Simulation summary

A15 Ta<sub>3</sub>Sn, Cd on the Sn site (Cd<sub>Sn</sub>), 1/8 substitution; optB86b-vdW; density of states N(E) averaged over approximately E<sub>F</sub> ± 0.4 eV: 1.053 states/eV per atom
monoclinic NaHf<sub>2</sub>VF<sub>11</sub> [C2/m, No. 12], neutral F-site vacancy (v<sub>F</sub>) (site 1 of 5), calculated in a cell of 30 atoms; hybrid DFT (HSE06); average outward displacement of the defect's nearest neighbors: -0.052 Å; maximum host-atom displacement Δr<sub>max</sub>: 0.316 Å
Ba2Pb2HfZr3O12 [P-4m2]; SevenNet-l3i5 (machine-learned potential); maximum zone-centre phonon frequency ω<sub>max</sub> of the modelled cell: 792.9 cm-1
TaNiP [Pnma], (010) surface, 3.6 Å film; hybrid DFT (HSE06); density of states N(E) averaged over approximately E<sub>F</sub> ± 0.2 eV: 0.192 states/eV per atom